MACE-MPA-0 (machine-learned potential) predicts that HfWCSn (space group R3m) has a bulk modulus of 152 GPa.